DFT results

Q: What does r2SCAN+U give for MnCrO4 (space group Cmmm)?
A: The formation energy from the elements is -1.93 eV atom⁻¹.

Q: What does r2SCAN+rVV10 give for Sb$_2$Sc (space group P4/nmm)?
A: The calculated density is 6.49 g/cm³, the cohesive energy is 3.87 eV atom⁻¹ and the DOS at E$_F$ is 0.49 per eV per atom.

Task: estimate the r2SCAN with spin-orbit coupling result for chalcopyrite InLiSe$_2$.
Answer: split-off energy Δ$_0$ at the VBM in r²SCAN 0.379 eV, r²SCAN spin-splitting energy ΔE at the VBM 0.000 meV, VBM k-linear spin-splitting strength (r2SCAN+SOC) 0.08 eV Å, proportion of Rashba-type spin texture at the VB edge calculated with r²SCAN 0.00 % and r2SCAN share of the spin texture along one axis near the VBM 50 %

Task: estimate the DFT-r2SCAN result for Fe$_3$Ga$_2$Mn$_6$SiTi$_6$ (space group P$\bar{3}$m1).
Answer: formation energy from the elements -0.29 eV atom⁻¹

Task: estimate the DFT-r2SCAN result for MoN$_6$W$_2$ (space group I4$_1$/amd).
Answer: modulus of rigidity 26 GPa and Young's modulus 71 GPa

Q: What does r2SCAN+rVV10 give for AgMg$_3$Sb$_3$ (space group R$\bar{3}$m)?
A: The total magnetic moment per atom is 0.00 μB per atom.

Q: What does DFT-r2SCAN give for Ta2O5 (space group C2/m)?
A: The total magnetic moment per atom is 0.00 μB per atom.

Task: estimate the r2SCAN+U result for Cu$_3$NiO$_5$ (space group P$\bar{1}$).
Answer: calculated density 6.15 g/cm³, signed distance to the hull of all other phases (positive above) 32 meV per atom and DOS at E$_F$ 0.19 per eV per atom

Task: estimate the DFT-r2SCAN result for ZnMn2SiS5 (space group Cmm2).
Answer: formation energy from the elements -0.96 eV atom⁻¹

Q: What does DFT-r2SCAN give for Bi$_3$Sr (space group Pm$\bar{3}$m)?
A: The formation energy from the elements is -0.48 eV atom⁻¹.

Q: What does r2SCAN+U give for F$_{12}$Li$_6$Mn$_4$Te (space group I$\bar{4}$3m)?
A: The total magnetic moment per atom is 0.00 μB per atom.

Q: What does r2SCAN+rVV10 give for Bi$_3$Cu$_3$Ni$_2$ (space group P$\bar{3}$)?
A: The V/N is 19.9 Å³/atom.